| Formula | Space group | System | Method | Remark | Result |
|---|---|---|---|---|---|
| ZnMn$_{3}$C | No. 221 | +2.4% biaxial strain in the (110) plane | MACE-MPA-0 (machine-learned potential) | - | lowest optical phonon frequency at Γ (imaginary shown as negative) 138.9 cm⁻¹ |
| ordered In$_{0.75}$Al$_{0.25}$Sb | No. 6 | - | DFT (PBEsol) | doubtful: the gap is so narrow that the bands may be crossed or inverted | calculated minimum vertical band gap 0.035 eV |
| Hg$_{3}$Cd$_{3}$Se$_{5}$Te | No. 156 | -0.5% biaxial strain in the (10-10) plane | Stillinger-Weber (force field) | - | atomic volume 28.6 Å^3/atom |
| CuMgKS$_{2}$ | No. 13 | at 3 GPa | DFT (PBEsol) | - | atomic volume 20.5 Å^3/atom |
| TiSi$_{3}$C$_{4}$ | No. 38 | +2% biaxial strain in the (001) plane | hybrid DFT (HSE06) | - | calculated minimum vertical band gap 2.589 eV |
| RhLaTe | No. 216 | - | DFT (r2SCAN) | - | crystal density 8.011 g/cm^3; average nearest-neighbor distance 2.919 Å; a-axis length 6.741 Å; average of the 4 shortest interatomic distances from the La site 2.919 Å |
| Bi$_{2}$BaLi$_{4}$ | No. 166 | - | PET-OMAD-S (machine-learned potential) | - | bulk elastic modulus 27 GPa |
| LaFeF6 | Fm-3m | +0.8% biaxial strain in the (110) plane | DFT (r2SCAN) | - | net spin moment 0.62 μ_B/atom |
| Bi$_{2}$Au$_{3}$Na$_{2}$Cs | No. 166 | - | DFT (r2SCAN) | doubtful: the gap is so narrow that the bands may be inverted | effective mass of electrons 0.05 m0 |
| SnInAg | No. 107 | - | DFT (PBEsol) | - | lowest optical phonon frequency at Γ (imaginary shown as negative) 45.27 cm⁻¹ |
| Pd$_{5}$Co | No. 189 | - | DFT (PBEsol) | without LO-TO splitting | highest-frequency Γ mode without LO–TO splitting 233 cm⁻¹ |
| In5N3Sb2 | R-3m | - | hybrid DFT (HSE06) | - | density of electronic states g(E) within roughly 0.2 eV on either side of the Fermi level 0.246 states/eV per atom |